rev-vdW-DF2 gives the reaction MoH2Cp2* → MoH2(Cp)* + (Cp)* on Mo(321) precovered with 10.8 H per nm² (1.67 nm² cell) (remark: this method missed its lab check on clean surfaces' barriers) a saddle-point energy with respect to the gaseous reactant of -3.11 eV and a change in transition-state energy from the clean surface, with both energies relative to the gas of 1.43 eV.
RPBE//rev-vdW-DF2 predicts that the elementary step CH3OH* ⟶ CH3O* + H* on a Rh(211) surface precovered with hexafluoroacetylacetonate at 1.7 nm⁻² (1.78 nm² cell, hfac: hexafluoroacetylacetonate) (remark: the layer has a lower arrangement that the search missed; the search may have missed a lower arrangement of the layer; any barrier to entering the layer is left out) has a saddle-point energy with respect to the gaseous reactant of 0.55 eV.
RPBE//rev-vdW-DF2 predicts that Ru(p-cymene)(1,3-cyclohexadiene)* → Ru(cyclo[C(C(CH3)2)CHCHC(CH3)CHCH])(1,3-cyclohexadiene)* + H* on the Ru(0001) surface bearing 5.7 CO per nm² (1.59 nm² cell, chd: 1,3-cyclohexadiene, cymene: p-cymene) (remark: any barrier to entering the layer is left out) has a saddle-point energy with respect to the gaseous reactant of 2.79 eV.
RPBE//rev-vdW-DF2 gives the reaction Ir(C2H4)2(acac)* → Ir(C2H4)(acac)* + C2H4* on Ir(211) precovered with 2.2 B per nm² (1.82 nm² cell, acac: acetylacetonate) (remark: DFT didn't follow the whole path) a saddle-point energy with respect to the gaseous reactant of -0.33 eV.